Simulation summary

According to r2SCAN, TmRhO3 [Pnma] (remark: 4f moments left out) has a total magnetic moment per atom of 0.00 μB per atom.